Calculated properties

[PBEsol] triclinic PbCdSnTe3 [P1, no. 1], neutral Cd monovacancy (site 1 of 2), vs. pure elements, 36 atoms/cell: ΔE_f = 0.94 eV
[HSE06] In3SeF7, O substituting for F (site 1 of 3) in a sheet, 1 in 21: substitutional energy = 3.63 eV
[r2SCAN] cubic Nb3Rh [Fm-3m, no. 225], (110) slab, 9.0 Å thick film: electronic DOS in a window of about ±0.2 eV centered on the Fermi energy = 0.831 states/eV per atom
[mBEEF] RbCrSe2 [P-3m1], (11-20) surface, 7.6 Å film: valence band maximum below the vacuum level = 3.71 eV
[r2SCAN] cubic Sc4SeS3 [Pm-3m, no. 221], neutral Sc monovacancy (next to 4 S and 2 Se), 32-atom host supercell: average outward displacement of the defect's nearest neighbors = -0.017 Å, max. displacement of host atoms = 0.114 Å
[r2SCAN] tetragonal MnPdAl2 [P4/mmm, no. 123], (110) slab, 6.0 Å thick film: vacuum work function = 4.75 eV
[HSE06] orthorhombic Sn3Si3N8 [Imm2, no. 44]: mean atomic volume = 10.6 Å³ per atom
[PET-OMAD-S+D3(BJ) (machine-learned potential)] CdClI [P21/m]: formation energy from the elements = -1.01 eV atom⁻¹
[r2SCAN] monoclinic Pd4CuIn [C2/m, no. 12]: lattice parameter a = 8.858 Å, cell parameter along the b axis = 3.814 Å, c = 5.658 Å
[MS0] orthorhombic LaNi4Si [Cmmm, no. 65]: electronic DOS in a window of about ±0.4 eV centered on the Fermi energy = 0.593 states/eV per atom
[optB86b-vdW] orthorhombic FeCo2SiGe [Pmma, no. 51]: net magnetic moment μ = 0.44 Bohr magnetons per atom
[LDA] InBi [P4/nmm], P substituting for In, 1 in 16: electronic DOS in a window of about ±0.4 eV centered on the Fermi energy = 0.383 states/eV per atom
[HSE06] monoclinic Cd2HgZn3Se6 [Cm, no. 8]: calculated largest eigenvalue gap in the neighborhood of the Fermi level = 1.440 eV, calculated occupied-unoccupied gap = 1.440 eV
[RPA@r2SCAN] monoclinic CsRbH2Br2Cl2 [C2, no. 5]: energy relative to the composition-weighted average of CsRbH2Cl4 and CsRbH2Br4 in their I422 forms = -12.03 meV atom⁻¹
[LDA] tetragonal MnPt2Al [P4/mmm, no. 123], (110) slab, 12.1 Å thick film (remark: not the ground state): vacuum work function = 4.78 eV
[SevenNet-l3i5+D3(BJ) (machine-learned potential)] cubic TaRhCuGa [F-43m, no. 216]: mean atomic volume = 14.1 Å³ per atom
[r2SCAN-L] orthorhombic CuInHfO4 [Pmc21, no. 26], neutral Hf monovacancy, 28-atom host supercell: electronic DOS in a window of about ±0.4 eV centered on the Fermi energy = 0.319 states/eV per atom
[PET-OMAD-S (machine-learned potential)] Nb2Ru [P-3m1], (11-20) surface, 9.0 Å film: surface formation energy = 2.40 J m-2
[BEEF-vdW] Mg4Bi3 [I-43d], Ag substituting for Mg, 12.5% Ag: electronic DOS in a window of about ±0.4 eV centered on the Fermi energy = 0.513 states/eV per atom
[r2SCAN] TiZnGa, (11-20) slab, roughly 8 Å in thickness, outermost Ga sites occupied by Pb: electronic DOS in a window of about ±0.2 eV centered on the Fermi energy = 0.520 states/eV per atom
[PET-OMAD-S (machine-learned potential)] triclinic Cs2SnPbSe6 [P1, no. 1]: mean atomic volume = 35.1 Å³ per atom
[r2SCAN-L] orthorhombic AgSn2Se3 [Immm, no. 71], (010) slab, 11.4 Å thick film: electronic DOS in a window of about ±0.2 eV centered on the Fermi energy = 0.313 states/eV per atom
[PBEsol] TaNbMo2As8 [Pm]: mean atomic volume = 17.1 Å³ per atom
[HSE06] triclinic LaCoN3 [P-1, no. 2], (100) slab, 12.1 Å thick film: calculated smallest valence-to-conduction band gap at the same k-point = 1.670 eV
[r2SCAN+D3(BJ)] MgSc4PdCu2 [R-3m], (11-20) surface, 11.7 Å film: electronic DOS in a window of about ±0.2 eV centered on the Fermi energy = 0.822 states/eV per atom
[PBEsol] tetragonal RhPdIn2 [P4/mmm, no. 123], neutral Pd antisite on the Rh site, 32-atom host supercell: electronic DOS in a window of about ±0.4 eV centered on the Fermi energy = 0.451 states/eV per atom
[rVV10] trigonal Ti3InS6 [P-3m1, no. 164], O incorporated on the S sublattice (site 1 of 3), substitution level 1/24: substitutional energy = -2.01 eV
[HSE06] ZnWO4 [P21/c]: calculated smallest valence-to-conduction band gap at the same k-point = 2.170 eV
[r2SCAN] tetragonal Hf4NiSi [P4/mcc, no. 124], (101) slab, 8.0 Å thick film: calculated E_gap = 0.00 eV
[HSE06] RuNiCuAl2 [I4mm], (100) surface, 5.9 Å film (remark: doubtful: it includes the strain energy of another functional's geometry): surface formation energy = 2.43 J m-2
[optB88-vdW] tetragonal CoSnPb [P4/mbm, no. 127]: calculated E_gap = 0.00 eV
[HSE06] orthorhombic Ga2PAs [Pmc21, no. 26]: calculated largest eigenvalue gap in the neighborhood of the Fermi level = 1.923 eV, calculated occupied-unoccupied gap = 1.923 eV [lab value: GaP0.5As0.5 (alloy, F-43m): band gap 2.05 eV]